First-principles data

Compound; Symmetry; System; Theory; Remark; Result
amorphous In-Ga-Zn-O (In:Ga:Zn = 1:2:1); -; "Ga atom (bonded to 5 O; 3.34 Å from the defect) at an O vacancy holding one H (charge +1; as H on metal; the missing O was bonded to 2 In, 1 Ga and 1 Zn; nearest metals Zn at 2.0 Å, In at 2.2 Å, In at 2.3 Å, Ga at 2.5 Å and In at 3.3 Å)"; LAK on r2SCAN geometries; "such values missed their lab check; a learned potential made the glass"; ⁷¹Ga NMR quadrupolar coupling parameter C_Q 13.5 MHz
the gas-phase ligand exchange PtH(CH3)2Cp + SiH4 → PtH2(CH3)Cp + SiH3CH3; -; -; ωB97X-D3(BJ); -; "ΔS‡(298 K, 1 bar) relative to separated reactants on the singlet surface -165.9 J/(mol K); zero-point energy correction to the activation enthalpy from separated reactants (singlet pathway) 6.2 kJ/mol"
polar Pca2₁ HfO₂ with cation-site fractions of 9.38% Sc and 9.38% V; -; zero stress, one Hf₂₆Sc₃V₃O₆₄ SQS supercell, coherent switching path through the t-phase; LDA; "the same calculation in r2SCAN+rVV10 missed its lab check; the tetragonal structure is distorted; real films switch at far lower fields"; "intrinsic coercive field from the maximum slope of the switching path, forward 25.5 MV/cm; E_c (intrinsic, max. path slope, backward) 27.0 MV/cm"
As-substituted CdTe (F-43m, 3.12% As occupancy on the Te site, 4.5×10²⁰ cm⁻³); -; periodically repeated neutral impurity, at the pure host's r2SCAN+rVV10 lattice constants, SOC not included; TASK on r2SCAN geometries; not checked against measurements; "energy shift of the top of the valence band on doping, with the cores of the host atoms lined up 0.084 eV; VBM spectral weight 94 %; As character of the VBM 6.0 %; host-core-aligned shift of the conduction band minimum (CBM) with doping 0.018 eV; band-unfolding weight of the CBM state 100 %; As-projected weight of the conduction-band edge 1.5 %"
monoclinic ZrO2; P21/c; Si on Zr's site next to interstitial O, charge -1, spin 1/2, about C1 symmetry, nucleus: O with 1 Si at 1.63 Å and 1 Zr at 2.26 Å, part of the defect and with the most spin; HSE06; this charge is never the stable one; "¹⁷O principal hyperfine coupling constant (smallest in magnitude) -13.0 MHz; oxygen-17 hyperfine interaction tensor eigenvalue with the middle absolute value -15.2 MHz; principal component of A(¹⁷O) with the largest absolute value -252 MHz; core contribution to the ¹⁷O Fermi contact term 67.1 MHz"
amorphous In-Ga-Zn-O (In:Ga:Zn = 5:1:6); -; "In atom (bonded to 5 O; to 6 O without the defect; 3.36 Å from the defect) at interstitial H (charge -1; as a hydroxyl; nearest metals Ga at 2.4 Å, In at 2.5 Å, Ga at 2.5 Å, Zn at 2.6 Å and Zn at 2.6 Å)"; HSE06 on r2SCAN geometries; "such values missed their lab check, which had only other elements; a learned potential made the glass; it may ionize in a larger cell; metals trap two of the electrons, and in HSE06 such forms are almost never as stable as charge +1; includes a lasting rearrangement of the glass"; ¹¹⁵In quadrupolar coupling constant C_Q 190 MHz
amorphous In-Ga-Zn oxide (In:Ga:Zn = 2:1:1); -; "O atom (bonded to 1 In and 2 Ga; 3.49 Å from the defect) at an O vacancy holding one H (charge -1; as H on metal; the missing O was bonded to 1 In, 1 Ga and 1 Zn; nearest metals Ga at 1.5 Å, In at 1.9 Å, Zn at 2.4 Å, Ga at 3.4 Å and Ga at 3.6 Å)"; LAK on r2SCAN geometries; "such values missed their lab check; a learned potential made the glass; it may ionize in a larger cell; metals trap two of the electrons, and in HSE06 such forms are almost never as stable as charge +1"; electric quadrupole coupling constant C_Q of the O-17 nucleus 4.75 MHz
amorphous Al2O3 with 7.2 F per nm²; -; "surface Al atom (bonded to 2 F and 2 O, and to N of the adsorbate; 0.8 Å below the adsorbate-free surface's top heavy atom) beside intact adsorbed SiMe2(NMe2)2, coverage 0.90 per nm²"; HSE06 ΔSCF on r2SCAN+rVV10 geometries; "its lab check passed, but had no case like this; one small patch, and a learned potential made the glass; the surface is metastable, as it has a lower form; its calibration, in a metal, may not carry over"; binding energy E_b of the aluminum 2p3/2 level with respect to the vacuum level of the surface without adsorbates (calibrated to one measured line) 81.25 eV
pristine Mo(110); -; band of the scissor of CH2 bonded to C and three Mo (one mode per cell) at the reacting site before the step Et* → CH2=CH2* + H* (earlier: Et is adsorbed alone), cell area 1.1 nm²; rev-vdW-DF2; not checked against measurements; integrated IR absorption intensity per cell, polarised along the surface normal 1.3 km/mol
AlN(0001), with NH2 on three in four of the top Al atoms and NH3 on the rest; -; recoil ejection of H from the surface, kick along the outward normal to the H atom, which has 1 H-N bond to the surface and is outermost, 1.00 nm² cell at 0 K, one trajectory after a recoil of 5.737 eV; r2SCAN molecular dynamics; -; "outward normal displacement of H at t = 1.71 fs 0.53 Å; outward normal displacement of H at t = 3.93 fs 1.04 Å; outward normal displacement of H at t = 7.95 fs 1.55 Å; outward normal displacement of H at t = 14.23 fs 2.05 Å; outward normal displacement of H at t = 21.11 fs 2.54 Å; outward normal displacement of H at t = 28.25 fs 3.01 Å"
gaseous Si(iPr)Cl2; -; name: dichloro(isopropyl)silicon; binary-encounter-Bethe (BEB) theory on G0W0 levels//ωB97X-D3(BJ); not checked against measurements; "total electron impact ionisation cross-section at 10 eV 0.178 Å²; total electron impact ionisation cross-section at 12 eV 0.534 Å²; total electron impact ionisation cross-section at 15 eV 2.62 Å²; total electron impact ionisation cross-section at 20 eV 7.17 Å²; total electron impact ionisation cross-section at 30 eV 13.4 Å²; total electron impact ionisation cross-section at 50 eV 18.1 Å²"
CH₂CHCHC* dissociation to CHCHCHC* + H* at the (0001) surface of cobalt; -; -; r2SCAN+rVV10//rev-vdW-DF2; the same calculation in rev-vdW-DF2 missed its lab check; intrinsic activation energy of the surface step, from the adsorbed reactant 0.44 eV